hydroxylated α-cristobalite SiO₂(101) with 4.9 single silanols per nm², reaction O-ZnMe* + O3 → O-Zn(OOOMe)* (oxidant's insertion; following O-H* + ZnMe2 → O-ZnMe* + CH4; the grafted Zn is bonded to one O of the surface), A = 1.63 nm² per surface cell / transition-state theory on RPBE//r²SCAN+rVV10 (remark: not checked against measurements; a spin crossing wasn't calculated; one determinant describes ozone poorly) / log10 of the rate of crossing the barrier in s⁻¹ (from the gas at 1 Torr, per free site, 300 °C) -0.2 / log10 of the rate of crossing the barrier in s⁻¹ (from the gas at 1 Torr, per free site, 400 °C) 0.1
bare GaSb(110) surface, reaction NH2N(CH3)2(g) → NH2* + N(CH3)2* (dissociative adsorption; NH2 goes to the Sb atom and N(CH3)2 to the Ga atom) at two bonded surface atoms (bare Ga and bare Sb), A = 1.58 nm² per surface cell / transition-state theory on rev-vdW-DF2//r²SCAN+rVV10 (remark: r2SCAN+rVV10 missed its lab check on barriers; its electronic state is in doubt) / log10 of the rate of crossing the barrier in s⁻¹ (from the gas at 1 Torr, per free site, 400 °C) -0.6 / log10 of the rate of crossing the barrier in s⁻¹ (from the gas at 1 Torr, per free site, 550 °C) -0.3 / log10 of the rate of crossing the barrier in s⁻¹ (from the gas at 1 Torr, per free site, 700 °C) 0.0 / log10 of the rate constant of crossing the barrier in s⁻¹ (from the adsorbed state, 400 °C) 4.1 / log10 of the rate constant of crossing the barrier in s⁻¹ (from the adsorbed state, 550 °C) 5.8 / log10 of the rate constant of crossing the barrier in s⁻¹ (from the adsorbed state, 700 °C) 7.0
hydroxylated monoclinic HfO2(001), with 7.6 bridging OH per nm², reaction O-AlEt2* + H2O → O-AlEt(OH)* + C2H6 (co-reactant's ligand exchange; following O-H* + AlEt3 → O-AlEt2* + C2H6; the grafted Al is bonded to two O of the surface), 1.06 nm² cell / transition-state theory on RPBE//r²SCAN+rVV10 (remark: r2SCAN+rVV10 missed its lab check on barriers; the barrier may be largely the molecule's release from another site) / log10 of the rate of crossing the barrier in s⁻¹ (from the gas at 1 Torr, per free site, 200 °C) -2.8 / log10 of the rate of crossing the barrier in s⁻¹ (from the gas at 1 Torr, per free site, 300 °C) -2.1 / log10 of the rate of crossing the barrier in s⁻¹ (from the gas at 1 Torr, per free site, 400 °C) -1.6 / log10 of the rate constant of crossing the barrier in s⁻¹ (from the adsorbed state, 100 °C) 3.4 / log10 of the rate constant of crossing the barrier in s⁻¹ (from the adsorbed state, 200 °C) 5.1 / log10 of the rate constant of crossing the barrier in s⁻¹ (from the adsorbed state, 300 °C) 6.2
Ge(111) whose top-layer Ge atoms each carry one F, etch step (*Ge)3GeF + H2O(g) → (*Ge)2GeF(OH) + *GeH (H2O breaking the Ge-Ge back bond), surface area of 1.25 nm² per cell / transition-state theory on RPBE//r²SCAN+rVV10 (remark: r2SCAN+rVV10 missed its lab check on barriers) / log10 of the rate of crossing the barrier in s⁻¹ (from the gas at 1 Torr, per free site, 25 °C) -29.7 / log10 of the rate of crossing the barrier in s⁻¹ (from the gas at 1 Torr, per free site, 250 °C) -16.1 / log10 of the rate of crossing the barrier in s⁻¹ (from the gas at 1 Torr, per free site, 600 °C) -8.7